Simulation summary

With HSE12s, we obtain for trigonal GaIn3N3As in P3m1 a bulk modulus of 116 GPa.
Calculations on tetragonal PtNi2Ga3 in P4/mmm with HSE06 yield a bulk modulus of 175 GPa.
With HSE06, we obtain for hexagonal SrPt2Ga3 in P6/mmm a bulk modulus of 104 GPa.
Calculations on LaRh2Si2N in I4/mmm with GGA-PBEsol yield a bulk modulus of 179 GPa.
With MACE-MPA-0 (machine-learned potential), we obtain for Li2PbGeTe3Se in Cm a bulk modulus of 18 GPa.
Calculations on hexagonal ordered CsCd0.5Hg0.5Sb in P-6m2 with PET-MAD-S 1.6 (machine-learned potential) yield a bulk modulus of 22 GPa.
Calculations on tetragonal BaSrCa2Bi2O in I4mm with GGA-PBEsol yield a bulk modulus of 41 GPa.
Calculations on rhombohedral HfZrCr3Mo in R3m with GGA-PBEsol yield a bulk modulus of 200 GPa.
Calculations on Nb4Mo3Ru in Pmmm with MACE-MPA-0 (machine-learned potential) yield a bulk modulus of 256 GPa.
With EAM (force field), we obtain for trigonal Ti3MoAl2 in P-3m1 a bulk modulus of 104 GPa.
With GGA-PBEsol, we obtain for W3MoC4 in P-6m2 a bulk modulus of 400 GPa.
With GGA-PBEsol, we obtain for hexagonal Ta2W3N5 in P-6m2 a bulk modulus of 387 GPa.